Formula & Symmetry & Method & ΔE$_f$ [eV atom⁻¹] \\
\hline
orthorhombic Pb$_2$SiS$_4$ & Ibam & r²SCAN & -0.65 \\